Within DFT-r2SCAN, a tetragonal BaNi<sub>2</sub>P<sub>4</sub>(101) slab (outermost layer a half-occupied layer of Ba, subsurface NiP) is found to have a surface relaxation Δz of the outer Ba atoms (relative to the slab center, outward positive) of -0.26 Å.